When Se incorporated on the N sublattice in δ-hafnium mononitride (1/16 substitution) is calculated with optB88-vdW, the density of states within about 0.4 eV of the Fermi energy is 0.300 states/eV per atom.
When Ni₄CoGd (Cmmm, No. 65) is calculated with WC, the density of states within about 0.4 eV of the Fermi energy is 1.222 states/eV per atom, the spin polarization near EF is -39.46 % and the maximum local spin moment is 6.852 μ_B.
We ran PBE on Mo incorporated on the W sublattice in TiWSi₂ (P-6m2, No. 187) (1/9 substitution) and found that its density of states within about 0.4 eV of the Fermi energy is 0.516 states/eV per atom.
We ran PBEsol on ordered AuAl₁.₂₅Ga₀.₇₅ (P-43m, No. 215) and found that its density of states within about 0.4 eV of the Fermi energy is 0.295 states/eV per atom and its AuAl₂–AuGa₂ mixing energy (Fm-3m endmembers as reference) is 2.068 meV per atom.
We ran AM05 on a neutral As-on-Al antisite in AlGa3As4 (Pm-3m) (32-atom cell) and found that its density of states within about 0.4 eV of the Fermi energy is 0.490 states/eV per atom.
We ran PBEsol on Pb incorporated on the Nb sublattice (next to 2 C and 4 N) in Nb₂Hf₂CN₃ (Pm, No. 6) (1/8 substitution) and found that its density of states within about 0.4 eV of the Fermi energy is 0.260 states/eV per atom.
When O substituting for H in fluorite-type ScH2 (Fm-3m) (12.5% O) is calculated with PBEsol, the density of states within about 0.4 eV of the Fermi energy is 0.325 states/eV per atom.
We ran RPBE on a neutral Al-on-Ni antisite (14-fold site) in IrCo2Ni3Al6 (I4/mmm) (24-atom cell) and found that its density of states within about 0.4 eV of the Fermi energy is 0.493 states/eV per atom and its spin polarization near EF is -10.74 %.
We ran WC on As incorporated on the S sublattice in a sheet of TaS₂ (tantalum(IV) sulfide) (in-plane εxx = εyy = +1%, 1/24 substitution) (remark: doubtful) and found that its density of states within about 0.4 eV of the Fermi energy is 0.608 states/eV per atom.
When Cl incorporated on the O sublattice (next to 1 Mn and 2 Ru) in MnRuO₄ (Cmmm, No. 65) (with 6.25% chlorine) is calculated with PBEsol (remark: doubtful), the density of states within about 0.4 eV of the Fermi energy is 0.532 states/eV per atom, the spin polarization near EF is 2.65 %, the total spin moment per cell is 6.029 μ_B and the maximum local spin moment is 2.506 μ_B.
We ran TPSS on Zn substituting for Al (next to 8 Al, 1 Nb and 3 Ti) in TiNbAl6 (C2/m) (1 in 18) and found that its density of states within about 0.4 eV of the Fermi energy is 0.355 states/eV per atom.
When Sn incorporated on the Ga sublattice (site 1 of 2) in Bi₃Ga₂In (P3m1, No. 156) (with 25% tin) is calculated with PBEsol, the density of states within about 0.4 eV of the Fermi energy is 0.228 states/eV per atom.
When Al₄NiTi (Amm2, No. 38) is calculated with TPSS, the density of states within about 0.4 eV of the Fermi energy is 0.492 states/eV per atom.
When neutral Si on the Sb site (next to 1 Si and 3 Zn) in ZnSiSb₂ (R3m, No. 160) (28 atoms per supercell) is calculated with vdW-DF-cx, the density of states within about 0.4 eV of the Fermi energy is 0.245 states/eV per atom.
We ran PW91 on the (11-20) facet of VSe (vanadium(II) selenide) (P6₃/mmc, No. 194) (film thickness 7.3 Å) (remark: not the ground state) and found that its density of states within about 0.4 eV of the Fermi energy is 1.155 states/eV per atom, its spin polarization near EF is 38.50 % and its maximum local spin moment is 1.809 μ_B.
We ran PBE on a neutral W vacancy in Fe₂WB₃ (Amm2, No. 38) (36 atoms per supercell) and found that its density of states within about 0.4 eV of the Fermi energy is 0.594 states/eV per atom, its spin polarization near EF is -29.07 %, its total spin moment per cell is 18.48 μ_B and its maximum local spin moment is 1.742 μ_B.
We ran WC on a neutral Bi vacancy in Laves phase Bi₂Cs (Fd-3m, No. 227) (24 atoms per supercell) (remark: doubtful) and found that its density of states within about 0.4 eV of the Fermi energy is 0.381 states/eV per atom.
When Ge substituting for Ga in BaCu2Ga (R-3m) (25% Ge) is calculated with r2SCAN, the density of states within about 0.4 eV of the Fermi energy is 0.446 states/eV per atom.
When Nb6BiSb (Pm-3) is calculated with PBE, the density of states within about 0.4 eV of the Fermi energy is 0.600 states/eV per atom, the G_VRH is 73.62 GPa, the VRH Young's modulus is 192.3 GPa, the maximum zone-centre vibrational frequency of the computational cell is 225.7 cm^-1, the Nb₃Sb–Nb₃Bi mixing energy (Pm-3n endmembers as reference) is 3.317 meV per atom and the νH is 0.306.
When NbHf₂TiSi₄ (Pmmm, No. 47) is calculated with PBEsol, the density of states within about 0.4 eV of the Fermi energy is 0.505 states/eV per atom.
We ran r²SCAN+rVV10 on a neutral W vacancy in CrMoW₂N₄ (P-3m1, No. 164) (32 atoms per supercell) and found that its density of states within about 0.4 eV of the Fermi energy is 0.295 states/eV per atom, its spin polarization near EF is -2.78 % and its maximum local spin moment is 2.791 μ_B.
We ran PBE on neutral Ge on the Si site (next to 1 Ge, 4 Si and 5 W) in ordered WGe₀.₅Si₁.₅ (Cmmm, No. 65) (24 atoms per supercell) and found that its density of states within about 0.4 eV of the Fermi energy is 0.173 states/eV per atom.
When Ta incorporated on the Mo sublattice in MoReO₆ (P4mm, No. 99) (1/4 substitution) is calculated with RPBE, the density of states within about 0.4 eV of the Fermi energy is 0.153 states/eV per atom.
When a neutral In vacancy in SnIn₂Ag₉ (P2/m, No. 10) (24 atoms per supercell) is calculated with PBEsol, the density of states within about 0.4 eV of the Fermi energy is 0.309 states/eV per atom.